Calculated properties

Q: What does r2SCAN give for Y3ZnSi3 (space group Imm2) (remark: metallic, and in good metals electrons carry most of the heat)?
A: The B/G ratio is 1.37, the longitudinal wave speed cL is 6.17 km/s, the shear-wave speed cs is 3.75 km/s, the Debye-averaged speed of sound is 4.14 km/s, the θ_Debye is 447 K and the minimum lattice thermal conductivity κ_min is 1.0 W m-1 K-1.

Task: estimate the r2SCAN result for otavite (CdCO₃).
Answer: Vzz(Cd) -2.21 ×10²¹ V/m², electric field gradient asymmetry η at the cadmium nucleus 0.00, Vzz(C) 2.95 ×10²¹ V/m², electric field gradient asymmetry η at the carbon nucleus 0.00, Vzz(O) 12.1 ×10²¹ V/m² and electric field gradient asymmetry η at the oxygen nucleus 0.98